Q: What does PBEsol give for In substituting for Sn in Na2ZnSn2S6 in Fdd2 (1 in 8)?
A: The substitution energy is 0.98 eV.

Task: estimate the MACE-MPA-0 (machine-learned potential) result for a substitutional Zn impurity at the Ni site (ZnNi) in tetragonal zirconium nickel silicide (ZrNi2Si2) in I4/mmm, no. 139 (1-in-10 replacement).
Answer: substitution energy 1.23 eV

Task: estimate the LDA result for a substitutional Co impurity at the Zn site (CoZn) in chalcopyrite ZnSnAs2 in I-42d, no. 122 (1-in-10 replacement) (remark: doubtful: it includes the strain energy of another functional's geometry).
Answer: substitution energy 1.72 eV

Q: What does PET-OMat-S (machine-learned potential) give for a substitutional Sc impurity at the Zn site (ScZn) in tetragonal Cu2 Ge1 Te4 Zn1 in I-4, no. 82 (1-in-4 replacement)?
A: The substitution energy is -0.96 eV.

Task: estimate the OFR2 result for a substitutional Au impurity at the Ta site (AuTa) (site 1 of 2) in 6R-TaS2 (1-in-8 replacement) (remark: doubtful: it includes the strain energy of another functional's geometry).
Answer: substitution energy 4.49 eV

Q: What does SG4 give for a substitutional Lu impurity at the Nb site (LuNb) (12-fold site) in tetragonal niobium selenide (Nb5Se4) in I4/m, no. 87 (1-in-15 replacement) (remark: doubtful: it includes the strain energy of another functional's geometry)?
A: The substitution energy is 0.46 eV.

Q: What does HSE06 give for a substitutional Lu impurity at the Sn site (LuSn) in hexagonal Ti5Sn3 intermetallic in P6_3/mcm, no. 193 (1-in-12 replacement)?
A: The substitution energy is 3.02 eV.

Q: What does r2SCAN give for a substitutional Hf impurity at the Y site (HfY) in a sheet of yttrium iodide (YI3) (1-in-8 replacement)?
A: The substitution energy is 3.17 eV.

Q: What does PBEsol give for a substitutional P impurity at the C site (PC) (site 2 of 2) in monoclinic hafnium gallium carbide (Hf5Ga2C3) in C2/m, no. 12 (1-in-9 replacement)?
A: The substitution energy is 0.57 eV.

Q: What does HSE06 give for a substitutional Se impurity at the S site (SeS) (site 1 of 3) in orthorhombic Ag1 Cu2 P1 S4 in Pmn2_1, no. 31 (1-in-16 replacement) (remark: doubtful: it includes the strain energy of another functional's geometry)?
A: The substitution energy is 0.29 eV.

Q: What does r2SCAN give for a substitutional Sb impurity at the Cu site (SbCu) (site 1 of 2) in kesterite Cu2ZnSnSe4 in I-4, no. 82 (1-in-8 replacement) (remark: doubtful)?
A: The substitution energy is 2.84 eV.

Q: What does PBEsol give for Cl substituting for S (site 5 of 5) in HgZn5S5Se in P3m1 (1 in 20) (remark: doubtful)?
A: The substitution energy is 1.21 eV.

Q: What does r2SCAN give for a substitutional Ge impurity at the Ga site (GeGa) in hexagonal Zr2Pt2GaAl intermetallic in P-6m2, no. 187 (1-in-6 replacement)?
A: The substitution energy is 0.16 eV.

Q: What does r²SCAN+SOC give for Br substituting for Se in CdHgSe2 in I-42d (1 in 16) (remark: doubtful: it includes the strain energy of another functional's geometry)?
A: The substitution energy is 0.07 eV.

Q: What does LDA give for a substitutional Pb impurity at the Ti site (PbTi) in L12 TiRh3 (1-in-8 replacement)?
A: The substitution energy is 2.88 eV.

Q: What does PET-OMat-S (machine-learned potential) give for a substitutional Pt impurity at the Mn site (PtMn) in orthorhombic MnAl6 (1-in-6 replacement)?
A: The substitution energy is -1.16 eV.

Q: What does r2SCAN give for a substitutional O impurity at the S site (OS) (site 2 of 2) in rhombohedral barium hafnium sulfide (BaHf4S8) in R-3m, no. 166 (1-in-16 replacement) (remark: doubtful)?
A: The substitution energy is -2.03 eV.

Q: What does r2SCAN give for a substitutional Co impurity at the Pt site (CoPt) in tetragonal MgTiIrPt intermetallic in I-4m2, no. 119 (1-in-8 replacement)?
A: The substitution energy is 1.67 eV.

Task: estimate the PBEsol result for a substitutional Ga impurity at the Sn site (GaSn) in monoclinic Ge2 Si9 Sn1 in Cm, no. 8 (1-in-4 replacement) (remark: doubtful: it relaxed to a cell whose proportions differ from the given one's by over 8%).
Answer: substitution energy -0.05 eV

Q: What does MS-B86bl give for a substitutional Au impurity at the Ru site (AuRu) in cubic Ba2RuIrGa6 intermetallic in Fm-3m, no. 225 (1-in-4 replacement) (remark: doubtful: it includes the strain energy of another functional's geometry)?
A: The substitution energy is 0.27 eV.

Q: What does r2SCAN give for a substitutional P impurity at the N site (PN) (site 1 of 2) in CoSb2-type IrN2 (1-in-32 replacement)?
A: The substitution energy is -0.44 eV.

Q: What does SevenNet-l3i5 (machine-learned potential) give for a substitutional Ru impurity at the Si site (RuSi) in stannite Cu2HgSiTe4 in I-42m, no. 121 (1-in-5 replacement)?
A: The substitution energy is 0.98 eV.

Task: estimate the r²SCAN+SOC result for a substitutional Ir impurity at the Pt site (IrPt) (next to 8 Pt and 4 Zn) in tetragonal Pt5Pd2Zn intermetallic in I4/mmm, no. 139 (1-in-25 replacement) (remark: doubtful: it includes the strain energy of another functional's geometry).
Answer: substitution energy 0.38 eV

Task: estimate the r2SCAN result for Ti substituting for Ta (site 3 of 3) in HfTa3C3 in R3m (1 in 12).
Answer: substitution energy -0.13 eV

Task: estimate the PBEsol result for a substitutional Sr impurity at the K site (SrK) in orthorhombic rubidium potassium aluminum fluoride (RbKAlF5) in Pmmm, no. 47 (1-in-4 replacement).
Answer: substitution energy 0.84 eV

Task: estimate the HSE06 result for a substitutional Ba impurity at the Ca site (BaCa) in cubic CaSiO3 perovskite in Pm-3m, no. 221 (1-in-8 replacement) (remark: doubtful: it includes the strain energy of another functional's geometry).
Answer: substitution energy 2.14 eV

Task: estimate the PBEsol result for a substitutional Nb impurity at the Al site (NbAl) in CuAl2O4 spinel (1-in-8 replacement).
Answer: substitution energy -0.01 eV

Task: estimate the PBEsol result for a substitutional P impurity at the Se site (PSe) in tetragonal barium bismuth selenide (Ba4BiSe2) in I4_1/amd, no. 141 (1-in-8 replacement).
Answer: substitution energy 1.22 eV

Q: What does LDA give for a substitutional Sb impurity at the Y site (SbY) in cubic yttrium boride (YB6) in Pm-3m, no. 221 (1-in-8 replacement) (remark: doubtful: it includes the strain energy of another functional's geometry)?
A: The substitution energy is 7.00 eV.

Q: What does rev-vdW-DF2 give for a substitutional Sb impurity at the S site (SbS) (site 7 of 10) in trigonal hafnium zirconium niobium sulfide (HfZr3NbS10) in P3m1, no. 156 (1-in-30 replacement)?
A: The substitution energy is 3.18 eV.

Q: What does r2SCAN give for a substitutional Ga impurity at the In site (GaIn) in orthorhombic yttrium scandium indium nitride (YSc2InN4) in Pmmm, no. 47 (1-in-4 replacement)?
A: The substitution energy is -0.21 eV.

Q: What does TM give for a substitutional Bi impurity at the Si site (BiSi) (next to 5 Si, 4 Ta and 1 W) in monoclinic tantalum tungsten silicide (TaWSi4) in C2/m, no. 12 (1-in-24 replacement) (remark: doubtful: it includes the strain energy of another functional's geometry)?
A: The substitution energy is 3.45 eV.